{"formula": "Ta₄N₅ (tantalum nitride)", "sg": "I4/m", "case": "(130) slab", "xc": "PBE", "surface energy per unit area [J/m²]": 1.38}
{"formula": "BaSb₂ (barium antimonide)", "sg": "Cmcm", "case": "(130) slab", "xc": "PBE", "remark": "perhaps lowered by a distortion", "surface energy per unit area [J/m²]": 0.26}
{"formula": "CsLu4In5", "sg": "P4/mmm", "case": "(001) surface, another cut", "xc": "PBE", "surface energy per unit area [J/m²]": 0.40}
{"formula": "CaHf2Ge2H", "sg": "P-4m2", "case": "(001) surface", "xc": "PBE", "surface energy per unit area [J/m²]": 0.23}
{"formula": "ThSe₂ (thorium selenide)", "sg": "Pnma", "case": "(001) slab", "xc": "r2SCAN+rVV10", "surface energy per unit area [J/m²]": 0.76}
{"formula": "Ca-Lu-Pt compound CaLuPt", "sg": "Cmcm", "case": "(010) slab", "xc": "r2SCAN+rVV10", "surface energy per unit area [J/m²]": 0.57}
{"formula": "Ba₂CeAs₂H₂", "sg": "R3̄m", "case": "(011̄5) slab", "xc": "r2SCAN+rVV10", "surface energy per unit area [J/m²]": 0.56}
{"formula": "Cs2YbI4", "sg": "I4/mmm", "case": "(112) surface", "xc": "r2SCAN+rVV10", "remark": "may be polar", "surface energy per unit area [J/m²]": 0.39}
{"formula": "ThNH", "sg": "Pnma", "case": "(011) slab", "xc": "r2SCAN+rVV10", "surface energy per unit area [J/m²]": 1.15}
{"formula": "NiCuH (nickel copper hydride)", "sg": "P4/mmm", "case": "(101) slab, no spin", "xc": "r2SCAN+rVV10", "surface energy per unit area [J/m²]": 1.79}
{"formula": "Zn₂GeS₄", "sg": "I4̄", "case": "(001) slab", "xc": "r2SCAN+rVV10", "surface energy per unit area [J/m²]": 0.75}
{"formula": "RbCoS2", "sg": "R-3m", "case": "(10-17) surface, no spin", "xc": "r2SCAN+rVV10", "surface energy per unit area [J/m²]": 0.53}